B4 Co1 Rh1 Y2 (Pmn2<sub>1</sub>, orthorhombic) / DFT (r2SCAN) / net magnetization 0.00 μB per atom
Rh6CdAs4 (P-6m2) / DFT (r2SCAN) / net magnetization 0.00 μB per atom